* tetragonal Mn4CoB2Si (space group I4/mcm, tetragonal): DFT-PBE maximum local spin moment 2.190 μ_B
* Bi2Se2Te, two-dimensional structure, -2% equibiaxial in-plane strain: DFT-PBE average nearest-neighbour interatomic distance 2.948 angstrom, distance between the outermost atomic planes 7.461 angstrom, shortest Te nearest-neighbour distance 3.246 angstrom, distance from Te to its farthest first-shell neighbor 3.246 angstrom
* rhombohedral ordered ZnSn0.5Ge0.5O3 (space group R3, rhombohedral), +2.4% (0001) biaxial strain, out-of-plane dimension fixed: DFT (LDA) average nearest-neighbour interatomic distance 1.957 angstrom, shortest Ge nearest-neighbour distance 1.898 angstrom, distance from Ge to its farthest first-shell neighbor 1.974 angstrom
* monoclinic Si2CGe (space group Pm, monoclinic), uniaxial strain ∥ [001]: +0.8%: DFT-PBEsol distance from Si to its farthest first-shell neighbor 2.382 angstrom
* orthorhombic Nb2MoSi6 (space group Immm, orthorhombic): PET-OMat-S (machine-learned potential) formation energy from the elements -0.45 eV atom⁻¹
* orthorhombic ordered Al0.75In0.25P0.5As0.5 (space group Fmm2, orthorhombic): DFT-PBE formation energy from the elements -0.47 eV atom⁻¹
* tetragonal ordered LiTa0.5Nb0.5O3 (space group P4/m, tetragonal), at p = 5 GPa: DFT-PBEsol hole conductivity effective mass (directional harmonic mean) 1.762 m0
* orthorhombic ordered Ca0.5Sr0.5HfO3 (space group Pmm2, orthorhombic): DFT (r2SCAN) formation energy from the elements -3.57 eV atom⁻¹
* tetragonal ordered Hf0.25Zr0.75S2 (space group P-42m, tetragonal): SevenNet-l3i5+D3(BJ) (machine-learned potential) mean atomic volume 20.5 Å3/atom
* Ba3Sc2O6 (space group I4/mmm): DFT-PBEsol hole conductivity effective mass (directional harmonic mean) 1.341 m0
* triclinic Ca2MgH4As2O10 (space group P-1, triclinic): DFT (r2SCAN) calculated direct band gap 4.754 eV
* Ga7AlSb8 (space group Pmm2), -2.4% biaxial strain in the (001) plane: DFT-PBEsol length of lattice vector a 4.230 angstrom, length of lattice vector b 8.462 angstrom, lattice parameter c 12.46 angstrom, D_calc 5.543 g cm⁻³, average nearest-neighbour interatomic distance 2.625 angstrom, shortest Sb nearest-neighbour distance 2.622 angstrom